Simulation summary

1. Sr and Sn co-doped wurtzite AlN (4.17% and 4.17% of cation sites, respectively), stress-free, one quasi-random Al44Sr2Sn2N48 cell: r2SCAN+rVV10 (remark: this method missed its lab check) electromechanical coupling factor kt² 7.0 %
2. Zn and Nb co-doped wurtzite GaN (16.7% and 8.33% of cation sites, respectively), stress-free, one quasi-random Ga36Zn8Nb4N48 cell: r²SCAN (remark: not checked against measurements) electromechanical coupling factor kt² 1.9 %
3. wurtzite GaN with B on 8.33% of the cation sites, (0001) film at 0% biaxial strain, one quasi-random Ga44B4N48 cell: r2SCAN+rVV10 (remark: not checked against measurements) electromechanical coupling factor kt² 0.9 %
4. Mg and Zr co-doped wurtzite AlN (16.7% and 16.7% of cation sites, respectively), (0001) film at 0% biaxial strain, one quasi-random Al32Mg8Zr8N48 cell: r²SCAN (remark: the same calculation in r2SCAN+rVV10 missed its lab check) electromechanical coupling factor kt² 16.5 %
5. wurtzite-type Al0.67Sc0.33N with indium substituted on 16.7% of the cation sites, stress-free, one quasi-random Al24Sc16In8N48 cell: HSE06 (remark: the same calculation in r2SCAN+rVV10 missed its lab check) electromechanical coupling factor kt² 17.1 %
6. Mg and Ge co-doped wurtzite GaN (25% and 25% of cation sites, respectively), stress-free, one quasi-random Ga24Mg12Ge12N48 cell: HSE06 (remark: not checked against measurements) electromechanical coupling factor kt² 2.8 %
7. wurtzite Al0.67Sc0.33N with In on 2.08% of the cation sites, stress-free, one quasi-random Al31Sc16InN48 cell: r2SCAN+rVV10 (remark: this method missed its lab check) electromechanical coupling factor kt² 20.7 %
8. wurtzite-type AlN with gallium substituted on 66.7% of the cation sites, stress-free, one quasi-random Ga32Al16N48 cell: r2SCAN+rVV10 (remark: this method missed its lab check) electromechanical coupling factor kt² 2.5 %
9. wurtzite-type Al0.67Sc0.33N with yttrium substituted on 16.7% of the cation sites, (0001) film at -1% biaxial strain, one quasi-random Al24Sc16Y8N48 cell: r²SCAN (remark: the same calculation in r2SCAN+rVV10 missed its lab check) electromechanical coupling factor kt² 20.8 %
10. Mg and Mo co-doped wurtzite GaN (25% and 8.33% of cation sites, respectively), stress-free, one quasi-random Ga32Mg12Mo4N48 cell: r²SCAN (remark: not checked against measurements; the gap is narrow, which makes responses unsure) electromechanical coupling factor kt² 2.8 %
11. P6_3mc ZnO, (0001) film at 0% biaxial strain: r2SCAN+rVV10 (remark: not checked against measurements) electromechanical coupling factor kt² 8.6 %
12. Zn and Zr co-doped wurtzite AlN (16.7% and 16.7% of cation sites, respectively), (0001) film at -3% biaxial strain, one quasi-random Al32Zn8Zr8N48 cell: r²SCAN (remark: the same calculation in r2SCAN+rVV10 missed its lab check) electromechanical coupling factor kt² 4.6 %
13. wurtzite-type Al0.75Sc0.25N with gallium substituted on 8.33% of the cation sites, stress-free, one quasi-random Al32Sc12Ga4N48 cell: LDA (remark: the same calculation in r2SCAN+rVV10 missed its lab check) electromechanical coupling factor kt² 17.0 %
14. wurtzite-type ZnO with calcium substituted on 8.33% of the cation sites, (0001) film at +1% biaxial strain, one quasi-random Zn44Ca4O48 cell: r²SCAN (remark: not checked against measurements) electromechanical coupling factor kt² 14.7 %
15. wurtzite AlN with Mg on 16.7% of the cation sites and Hf on 16.7% of the cation sites, (0001) film at +1% biaxial strain, one quasi-random Al32Mg8Hf8N48 cell: r²SCAN (remark: the same calculation in r2SCAN+rVV10 missed its lab check) electromechanical coupling factor kt² 23.0 %
16. wurtzite AlN, (0001) film at -2% biaxial strain: r2SCAN+rVV10 (remark: this method missed its lab check) electromechanical coupling factor kt² 3.9 %